Simulation summary

crystal & symmetry & theory & result \\
\hline
monoclinic CsBeBrCl2 & No. 9 & MS2 & calculated band gap Eg 5.87 eV \\
trigonal HgP2 & No. 164 & rVV10 & formation enthalpy 0.02 eV per atom \\